{"compound": "As5GeSc8", "space_group": "#82", "system": "Nb_{Sc} (site 2 of 2), substituted fraction x = 1/16", "method": "GGA-PBEsol", "electronic density of states near the Fermi level (within about 0.4 eV) [states/eV per atom]": 0.773}
{"compound": "Mo2IrRh", "space_group": "Pmm2", "method": "vdW-DF-C09", "electronic density of states near the Fermi level (within about 0.4 eV) [states/eV per atom]": 0.768}
{"compound": "S4Sb6Te5", "space_group": "#8", "system": "freestanding sheet, thickness 1 layer", "method": "r2SCAN+rVV10+SOC", "calculated lowest direct bandgap [eV]": 0.842}
{"compound": "TiAu2", "space_group": "I4/mmm", "system": "(101) surface, 15.8 Å film", "method": "vdW-DF2", "net magnetization [μB per atom]": 0.19}
{"compound": "CrHf2N4Ti(100)", "space_group": "#119", "system": "d_slab = 10.9 Å", "method": "SevenNet-0 (machine-learned potential)", "specific surface energy [J/m²]": 1.16}
{"compound": "MoPdTiZr", "space_group": "#216", "system": "neutral Va_{Mo}, pure-element reservoirs, 32-atom supercell", "method": "PET-OMat-S (machine-learned potential)", "energy of formation [eV]": 0.72}
{"compound": "Ga2InP3", "space_group": "#156", "system": "neutral Va_{Ga} (site 3 of 4), 36 atoms/cell", "method": "r2SCANh", "calculated energy of the lowest unoccupied state relative to the highest occupied state [eV]": 0.000}
{"compound": "BiMnO4(010)", "space_group": "#65", "system": "d_slab = 6.7 Å", "method": "PBEsol+DMFT", "calculated VBM–CBM gap [eV]": 0.00}
{"compound": "CrNb4Si3(101)", "space_group": "#140", "system": "d_slab = 10.9 Å", "method": "GGA-PBEsol", "E_vac − E_F [eV]": 4.16}
{"compound": "Mo4S8Se2Ti", "system": "freestanding sheet", "method": "TASK", "calculated largest eigenvalue gap in the neighborhood of the Fermi level [eV]": 1.057, "calculated energy of the lowest unoccupied state relative to the highest occupied state [eV]": 0.220}
{"compound": "CoF3Na(110)", "space_group": "#63", "system": "d_slab = 5.7 Å", "method": "HSE", "E_vac − E_VBM [eV]": 6.62}
{"compound": "IrNi3Se8", "system": "neutral Ir_{Ni} in a sheet, 36 atoms/cell", "method": "r²SCAN", "electronic density of states near the Fermi level (within about 0.4 eV) [states/eV per atom]": 0.481}